Calculated properties

Q: What does B2GP-PLYP-D3(BJ)//ωB97X-D3(BJ) give for the gas-phase dissociative electron attachment e⁻ + HfCl3(StBu) → HfCl3 + StBu⁻ (remark: not checked against measurements)?
A: The minimum energy thermochemically required for the reaction at 0 K is 2.11 eV.

Q: What does ωB97M-V//ωB97X-D3(BJ) give for the gas-phase dissociative ionization e⁻ + 1,4-C6H4F2 → C6H4F (SMILES Fc1cc[c]cc1) + F⁺ + 2 e⁻ (parent molecule: 1,4-difluorobenzene)?
A: The minimum energy thermochemically required for the reaction at 0 K is 22.93 eV.

Task: estimate the ωB97M-V//ωB97X-D3(BJ) result for dissociative electron ionisation of isolated Si(CF3)Cl3 (products: SiCl3, CF3⁺, 2 e⁻) (remark: not checked against measurements).
Answer: minimum energy thermochemically required for the reaction at 0 K 12.63 eV

Q: What does B2GP-PLYP-D3(BJ)//ωB97X-D3(BJ) give for the gas-phase ion-pair formation e⁻ + CF3CH=CF2 → CF3CCF2⁺ (rearranged) + H⁻ + e⁻ (parent molecule: 1,1,3,3,3-pentafluoropropene) (remark: not checked against measurements)?
A: The minimum energy thermochemically required for the reaction at 0 K is 12.19 eV.

Task: estimate the PBE0-D3(BJ)//ωB97X-D3(BJ) result for e + HfF2(NH3) → NH3 + HfF2+ + 2e (dissociative ionization, gas phase) (remark: not checked against measurements; the spin-orbit correction may lower a closed shell slightly too much).
Answer: minimum energy thermochemically required for the reaction at 0 K 8.46 eV

Task: estimate the B2GP-PLYP-D3(BJ)//ωB97X-D3(BJ) result for the gas-phase dissociative electron attachment e⁻ + TeMeBr → TeMe⁻ + Br (remark: not checked against measurements).
Answer: minimum energy thermochemically required for the reaction at 0 K 0.53 eV

Q: What does B2GP-PLYP-D3(BJ)//ωB97X-D3(BJ) give for dissociative electron ionisation of isolated Ni(NH2) (products: Ni, NH2⁺, 2 e⁻) (remark: not checked against measurements; the double hybrid and the other functionals disagree; spin-contaminated; an electronic state is unsure)?
A: The minimum energy thermochemically required for the reaction at 0 K is 12.86 eV.

Task: estimate the CCSD(T)//ωB97X-D3(BJ) result for the process SiH(NH2)(g) + e⁻ → Si(NH2)(g) + H⁺(g) + 2e⁻ (remark: not checked against measurements).
Answer: minimum energy thermochemically required for the reaction at 0 K 16.80 eV

Q: What does ωB97M-V//ωB97X-D3(BJ) give for the gas-phase dissociative ionization e⁻ + EtCp → C7H8⁺ (SMILES CCC1=CC=C[C]1) + H + 2 e⁻ (parent molecule: ethylcyclopentadienyl radical) (remark: not checked against measurements; a ground state's spin is unsure)?
A: The minimum energy thermochemically required for the reaction at 0 K is 12.95 eV.

Q: What does B2GP-PLYP-D3(BJ)//ωB97X-D3(BJ) give for the gas-phase dissociative ionization e⁻ + Co(CO)(NO)(CNMe) → Co(CO)(CNMe) + NO⁺ + 2 e⁻ (CNMe: methyl isocyanide) (remark: not checked against measurements; the double hybrid and the other functionals disagree; spin-contaminated)?
A: The minimum energy thermochemically required for the reaction at 0 K is 9.95 eV.

Q: What does CCSD(T)//ωB97X-D3(BJ) give for the gas-phase DEA pathway from YCl2(SH) to the fragment anion SH⁻ and its neutral counterpart YCl2 (remark: not checked against measurements)?
A: The minimum energy thermochemically required for the reaction at 0 K is 1.78 eV.

Task: estimate the PBE0-D3(BJ)//ωB97X-D3(BJ) result for the gas-phase dissociative ionization e⁻ + Zr(NMe2)(OH)2 → Zr(OH)2 + NMe2⁺ + 2 e⁻ (remark: not checked against measurements; a ground state's spin is unsure; the ion is taken intact, though it has a lower isomer).
Answer: minimum energy thermochemically required for the reaction at 0 K 12.61 eV

Task: estimate the B2GP-PLYP-D3(BJ)//ωB97X-D3(BJ) result for the gas-phase dissociative ionization e⁻ + ZnEt(nBu) → Zn(nBu) + C2H5⁺ + 2 e⁻ (remark: not checked against measurements).
Answer: minimum energy thermochemically required for the reaction at 0 K 10.87 eV

Q: What does r2SCAN-D4//ωB97X-D3(BJ) give for the gas-phase dissociative ionization e⁻ + ZnEt(SiMe3) → Zn(SiMe3) + C2H5⁺ + 2 e⁻ (remark: not checked against measurements)?
A: The minimum energy thermochemically required for the reaction at 0 K is 10.75 eV.

Task: estimate the ωB97M-V//ωB97X-D3(BJ) result for the gas-phase dissociative electron attachment e⁻ + MnCl(CO)3 → Mn(CO)3⁻ + Cl (remark: not checked against measurements; the double hybrid and the other functionals disagree; a ground state's spin is unsure; spin-contaminated).
Answer: minimum energy thermochemically required for the reaction at 0 K 3.11 eV

Task: estimate the PBE0-D3(BJ)//ωB97X-D3(BJ) result for the gas-phase dissociative ionization e⁻ + SeMe(CF3) → SeMe⁺ + CF3 + 2 e⁻ (remark: not checked against measurements).
Answer: minimum energy thermochemically required for the reaction at 0 K 11.46 eV

Task: estimate the B2GP-PLYP-D3(BJ)//ωB97X-D3(BJ) result for the gas-phase ion-pair formation e⁻ + AlHFCl → AlHCl⁺ + F⁻ + e⁻ (remark: not checked against measurements).
Answer: minimum energy thermochemically required for the reaction at 0 K 10.74 eV

Q: What does r2SCAN-D4//ωB97X-D3(BJ) give for the SnCl⁻ + I dissociation channel of electron attachment to an isolated SnClI molecule (remark: not checked against measurements)?
A: The minimum energy thermochemically required for the reaction at 0 K is 1.31 eV.

Task: estimate the r2SCAN-D4//ωB97X-D3(BJ) result for the gas-phase ion-pair formation e⁻ + GeMe3(Me-amd) → GeMe3⁺ + Me-amd⁻ + e⁻ (Me-amd: N,N'-dimethylacetamidinato) (remark: not checked against measurements).
Answer: minimum energy thermochemically required for the reaction at 0 K 7.89 eV

Q: What does PBE0-D3(BJ)//ωB97X-D3(BJ) give for the gas-phase dissociative ionization e⁻ + SiH2Et → SiHEt + H⁺ + 2 e⁻ (remark: not checked against measurements)?
A: The minimum energy thermochemically required for the reaction at 0 K is 16.57 eV.

Task: estimate the CCSD(T)//ωB97X-D3(BJ) result for the gas-phase dissociative electron attachment e⁻ + CH2FCH=CH2 → CH2FCHCH + H⁻ (parent molecule: 3-fluoropropene) (remark: not checked against measurements).
Answer: minimum energy thermochemically required for the reaction at 0 K 4.02 eV

Task: estimate the CCSD(T)//ωB97X-D3(BJ) result for the gas-phase dissociative ionization e⁻ + IMe → C4H5N2⁺ (SMILES C[N+]1=[C-][N]C=C1) + CH3 + 2 e⁻ (parent molecule: 1,3-dimethylimidazol-2-ylidene).
Answer: minimum energy thermochemically required for the reaction at 0 K 11.83 eV

Q: What does PBE0-D3(BJ)//ωB97X-D3(BJ) give for the gas-phase dissociative ionization e⁻ + nPrNH2 → CH3CH2CHNH2⁺ + H + 2 e⁻ (parent molecule: propylamine)?
A: The minimum energy thermochemically required for the reaction at 0 K is 9.29 eV.

Q: What does CCSD(T)//ωB97X-D3(BJ) give for the gas-phase dissociative ionization e⁻ + LaEtCl2 → LaCl2⁺ + C2H5 + 2 e⁻ (remark: not checked against measurements)?
A: The minimum energy thermochemically required for the reaction at 0 K is 8.67 eV.